Simulation summary

Compound, Space group, Case, Method, Remark, Result
N(CH3)2(ads) → CH3NCH2(ads) + H(ads) on Al-terminated θ-phase CuAl2(001), -, -, harmonic transition-state theory on rev-vdW-DF2, "this method missed its lab check on barriers; the barrier may be too low, as DFT didn't follow the whole path", "log10(k_1/s⁻¹), forward step, T = 200 °C 4.2; log10(k_1/s⁻¹), forward step, T = 300 °C 5.8; log10(k_1/s⁻¹), forward step, T = 400 °C 6.9; log10 of the backward rate constant in site⁻¹ s⁻¹ at 300 °C and unit coverages 3.4"
(21-30)-oriented 180° domain wall in GaN with the wurtzite structure, -, "kinked IDB*, kink spacing 2½ cells, migrating by kink motion, -3% biaxial strain perpendicular to the polar axis", HSE06 on r2SCAN+rVV10 geometries, not checked against measurements; small changes of the gap are unreliable, "calculated E_g (of a single domain, on the supercell's k-mesh) 3.3 eV; calculated E_g (with the walls, on the supercell's k-mesh) 3.4 eV; valence-band offset relative to a single domain -0.03 eV; conduction-band edge shift relative to a single domain 0.07 eV"
the reaction CH2CCCHCH2CHC* → CCHCH2CHC* + CH2C* on Ir(111), -, -, RPBE//rev-vdW-DF2, -, "forward barrier E_a,fwd, referenced to the adsorbed reactant 0.79 eV"
intermediate species in Sc–O bond rupture via F⁻ attack on Sc(OH)F(H2O)-OSc(OH)2(H2O) (a molecular model of Sc2O3) in aqueous medium, -, "3 further explicit waters, etchant at 1 mol/L, a path on which the metal first binds the new group; at this point: with the bond whole and a new group other than water on the metal", B3LYP-D4/C-PCM, -, distance between the central Sc and the leaving O 2.151 Å
gaseous CoO2, -, name: cobalt dioxide, CCSD(T)//ωB97X-D3(BJ), not checked against measurements; lacks the spin-orbit correction, E(neutral) − E(anion) at the anion's equilibrium geometry 3.54 eV
SiF(SiH3)3 + H2O → SiF(OH)(SiH3)2 + SiH4 (in water), -, "un-ionized molecules at 1 M in pure water, without explicit solvation", r2SCAN-D4/SMD//B3LYP-D4, checked against only a few measurements, reaction free energy at 25 °C -94.0 kJ mol⁻¹
amorphous In-Ga-Zn-O (In:Ga:Zn = 10:1:1), -, "O atom (bonded to 4 In; 2.96 Å from the defect) at interstitial H (charge +1; as a hydroxyl; nearest metals In at 2.6 Å, In at 2.7 Å, In at 2.7 Å, Ga at 2.9 Å and In at 3.0 Å)", HSE06 on r2SCAN geometries, such values missed their lab check; a learned potential made the glass, nuclear quadrupole coupling constant C_Q of ¹⁷O 1.73 MHz
the reaction Al(CH3)2Cl* + TiBr4* → Al(CH3)2BrCl* + TiBr3* on Al-terminated Al3Ti(110), -, -, rev-vdW-DF2, "this method missed its lab check; an adsorbate has partly split; the program warned about an electronic state; only an estimate, as no saddle converged", ΔE‡ from the separately adsorbed reactants 0.62 eV
amorphous HfO2 with 6.7 OH per 100 Å² of surface, -, "reaction O-H* + Hf(NMe2)4 → O-Hf(NMe2)3* + HNMe2 (Hf(NMe2)4 = tetrakis(dimethylamido)hafnium) at a full inhibitor layer of methanesulfonic acid (bound by MeSO3H + OH* → CH3SO3* + H2O; 4.2 per nm²), surface cell area 1.19 nm²", rev-vdW-DF2//r2SCAN+rVV10, "not checked against measurements; a surface atom is drawn up, over an unknown barrier; from a constrained structure, not a true saddle; one patch of a glass that a learned potential made; the top may be a constrained point on the way into the layer", "transition-state energy relative to the separated reactants 0.52 eV; ΔE_TS = E_TS(with inhibitor) − E_TS(without inhibitor), best site on each surface 2.18 eV"
HfO2 (polar orthorhombic Pca2₁) doped with Pb on 3.12% of the cation sublattice and charge-balanced by vacancies on 1.56% of O sites, -, "fully relaxed, single Hf31PbO63 SQS", DFT (PBEsol), not checked against measurements, a-axis length 5.244 Å; b-axis lattice parameter 5.015 Å; lattice parameter c 5.060 Å
"antipolar orthorhombic (Pbca) HfO2 with Zr on 50% of the cation sites, with the dopants filling adjacent cation planes in turn, normal to the polar phase's a axis", -, "Hf16Zr16O64 supercell, zero stress", HSE06 on r2SCAN+rVV10 geometries, not checked against measurements, "energy of the highest filled state with respect to the polar Pca2_1 phase's, with the anions as the alignment reference -0.12 eV; CBM position referenced to the CBM of the polar Pca21 phase, using anion alignment -0.19 eV"
Pbcn Hf0.5Zr0.5O2 (010) slab in vacuum (5 cation layers), -, "indexing cell: 4.9 × 5.7 × 5.2 Å, cation order: alternating Hf/Zr planes, adsorbates: none", r2SCAN+rVV10, not checked against measurements, mean metal–ligand bond distance ⟨d⟩ in metal layer 1 numbered from the termination with the higher vacuum level 2.042 Å; mean metal–ligand bond distance ⟨d⟩ in metal layer 2 numbered from the termination with the higher vacuum level 2.088 Å; mean metal–ligand bond distance ⟨d⟩ in metal layer 3 numbered from the termination with the higher vacuum level 2.089 Å; mean metal–ligand bond distance ⟨d⟩ in metal layer 4 numbered from the termination with the higher vacuum level 2.088 Å; mean metal–ligand bond distance ⟨d⟩ in metal layer 5 numbered from the termination with the higher vacuum level 2.044 Å
cyclo-C(CH2CH3)(SiH3)CHCHCHCH/CoSi2(110) (Co/Si termination), -, -, optB88-vdW//rev-vdW-DF2, the same calculation in rev-vdW-DF2 missed its lab check on binding energies, "ΔG_ads (harmonic approximation, 200 °C, 10 Pa) 0.02 eV; ΔG_ads (harmonic approximation, 300 °C, 10 Pa) 0.32 eV; ΔG_ads (harmonic approximation, 400 °C, 10 Pa) 0.62 eV"
N dangling bond (backed by two Si) near the interface of Si3N4 on Si(001), -, "in the amorphous Si3N4, 0.1 Å away from interface 2", HSE06 hybrid DFT, one site in one model; shallow levels aren't counted, "q(E_F = E_VBM), Si 0.00 e; thermodynamically stable charge state for E_F at the Si CBM -1 e"
gas-phase dissociative ionization e⁻ + Al(EtCp) → Al + EtCp⁺ + 2 e⁻, -, -, B2GP-PLYP-D3(BJ)//ωB97X-D3(BJ), not checked against measurements; a ground state's spin is unsure, thermodynamic threshold energy at 0 K 11.74 eV
α-Al2O3, R-3c, "F on O's site next to a vacancy of Al, charge -1, spin 1/2, about C1 symmetry, nucleus: O with 3 Al at 1.76 to 1.84 Å, 3.13 Å from the atom with the most spin", DD-PBE0 on HSE06 geometries, -, isotropic hyperfine parameter a for ¹⁷O -3.67 MHz; A_dip(¹⁷O) (A∥ = A_iso + 2A_dip) -2.63 MHz; quadrupolar coupling constant χ of oxygen-17 2.55 MHz; atomic spin population (Voronoi partitioning) 0.013 electrons
gas-phase reaction PH2(NiPr2) → PH2(NHiPr) + propene, -, -, CCSD(T)//PBE0-D3(BJ), not checked against measurements, 298 K reaction enthalpy 61.7 kJ mol⁻¹
Cs, Fm-3m, r2SCAN structure, PBEsol + Boltzmann transport with a constant mean free path, the same calculation in r2SCAN missed its lab check, "295 K ordinary Hall coeff. (low field, − for electrons, + for holes) -6.19 ×10⁻¹⁰ m³/C"
the gas-phase ion-pair formation e⁻ + SnCl3(NEtMe) → SnCl3⁻ + NEtMe⁺ (rearranged) + e⁻, -, -, PBE0-D3(BJ)//ωB97X-D3(BJ), not checked against measurements, thermodynamic threshold energy at 0 K 3.62 eV
TiN(111) with θ(O) = 1 at the next N sites and θ(H) = 1/3 on top of the O, -, "reaction O-H* + Si(nPr)(OMe)3 → O-Si(nPr)(OMe)2* + MeOH (Si(nPr)(OMe)3 = trimethoxy(propyl)silane), surface cell area 0.93 nm²", r2SCAN+rVV10, this method missed its lab check on barriers, transition-state energy relative to the separated reactants -0.33 eV
gaseous PO(OMe)⁻, -, "doublet, anion of: methoxooxophosphorus", ωB97X-D3(BJ), -, shortest P–O bond length (central atom to ligand) 1.525 Å; longest P(center)–O(ligand) distance 1.719 Å; ∠O–P–O 107 degrees
unmodified molybdenum (110), -, "ordered monolayer of the alcohol C18H38O (R-OH → RO* + ½ H2, R = octadecyl), packing density 4.09 molecules/nm², 2 per supercell", rev-vdW-DF2, this kind of calculation missed its lab check; such tilts were far too large, mean polar angle of the tail axes w.r.t. the surface normal 43.5 degrees
single Ru adatom at a square-microfaceted A step of Ru(0001) whose edge has In in every third site, -, -, DFT (PBEsol), "the adatom is metastable, as it's lower once it enters or rearranges the surface; the added element's arrangement is assumed", adatom energy at the step bottom relative to the terrace -1.215 eV
TaTiN2, "I41/amd, No. 141", "Al_Ti center, ordered phase of the alloy", RPBE on r2SCAN geometries, not checked against measurements, heat of solution of aluminum (references: bulk Al and bulk Ti) 1.45 eV
amorphous TiO2 with 4.1 OH per 100 Å² of surface, -, "reaction Mo(MeCp)(CO)2(NO) → Mo(CO)2(NO)* + MeCp* (Mo(MeCp)(CO)2(NO) = dicarbonyl(methylcyclopentadienyl)(nitrosyl)molybdenum), surface cell area 1.46 nm²", rev-vdW-DF2//r2SCAN+rVV10, not checked against measurements; one patch of a glass that a learned potential made, "ΔE, separated reactants → adsorbed products, annealed surface -0.04 eV"
aqueous oxidation of the Si-C bond of Si(OH)3-CH3 (a cluster model of a low-k organosilicate) by peracetic acid, -, "stepwise oxidative pathway, 1 M etchant, 3 added explicit waters", ωB97M-V/SMD//B3LYP-D4, "this method missed its lab check; probably too high, as this functional overestimates saddles with a long O-O bond", "electronic energy of the second transition state relative to the separated reactants (C-O forms, Si-C breaks, O-O breaks and H transfer) 94.5 kJ/mol"
non-crystalline AlOF, -, "ligand transfer F* + Sn(acac)2 → acac* + SnF(acac), which hands acac to a top Al atom (originally bonded to 4 F and 2 O), 1.39 nm² supercell", RPBE//r2SCAN+rVV10, not checked against measurements; one site of one small amorphous model; the starting site has a lower form, "reactant adsorption energy before reaction (negative means binding) 0.32 eV; reaction energy before product desorption, relative to the separated reactants 2.67 eV; energy of reaction from isolated reactants to desorbed products, with the surface in its most stable structure found -0.31 eV"
interstitial H in amorphous Ga-Zn oxide (Ga:Zn = 1:2), -, "charge -1, as a hydroxyl whose O is bonded to Zn at 2.05 Å, Zn at 2.08 Å, Zn at 2.16 Å, with the next O 2.24 Å from H", r2SCAN meta-GGA, a learned potential made the glass; this method's wavenumbers just missed their lab check, harmonic O-H stretching frequency 3670 1/cm; length of the O–H bond 0.968 Å; Q_B(H) 0.51 e
AlFI on Al/Ir-terminated IrAl(110), -, -, rev-vdW-DF2, "some starts fell apart, so it may be short-lived", "d(Al_ads–Ir_surf), shortest 2.35 Å; nearest-neighbor distance from adsorbate Al to surface Al 3.08 Å; d(I_ads–Ir_surf), shortest 2.77 Å; Al–F bond length in the adsorbate 1.66 Å; Al–I bond length in the adsorbate 2.80 Å"
five-coordinate site of α-AlF3(01-12), -, "reaction Al* + 3 F* + 3 C2H6(g) → Al vacancy + Al(C2H5)3(g) + 3 HF(g) at a top Al atom (originally bonded to 5 F), 1.92 nm² supercell", ωB97M-V//r2SCAN+rVV10, r2SCAN+rVV10 missed its lab check on which materials etch, overall reaction energy per atom removed 11.54 eV
"zinc-blende ZnS(110), with one H2S for each top Zn, a third of them split into SH and H", -, "reaction S-H* + HfCl4 → S-HfCl3* + HCl (first ligand exchange), 1.22 nm² supercell", transition-state theory on rev-vdW-DF2//r2SCAN+rVV10, r2SCAN+rVV10 missed its lab check on barriers; the products lie above the transition state, "log10 of the gas-surface reaction rate in s⁻¹ per free site at a reactant gas pressure of 1 Torr and 100 °C 2.6; log10 of the gas-surface reaction rate in s⁻¹ per free site at a reactant gas pressure of 1 Torr and 200 °C 2.2; log10 of the gas-surface reaction rate in s⁻¹ per free site at a reactant gas pressure of 1 Torr and 300 °C 2.0; log10 of the gas-surface reaction rate in s⁻¹ per free site at a reactant gas pressure of 1 Torr and 400 °C 1.9; log10 of the surface reaction rate constant in s⁻¹, starting from the adsorbed state, at 100 °C 3.7; log10 of the surface reaction rate constant in s⁻¹, starting from the adsorbed state, at 200 °C 5.6"
Re3N, P-6m2, "averaged over orientations, single crystal with fully diffuse surfaces", r2SCAN + spin-orbit coupling + a Boltzmann size-effect model, not checked against measurements; its bulk resistivity comes from a calculation that missed its lab check, electrical resistivity at T = 295 K for a square cross-section interconnect line with 5 nm width 34.1 μΩ·cm; electrical resistivity at T = 295 K for a square cross-section interconnect line with 10 nm width 24.6 μΩ·cm; electrical resistivity at T = 295 K for a square cross-section interconnect line with 20 nm width 19.9 μΩ·cm; electrical resistivity at T = 295 K for a square cross-section interconnect line with 50 nm width 17.3 μΩ·cm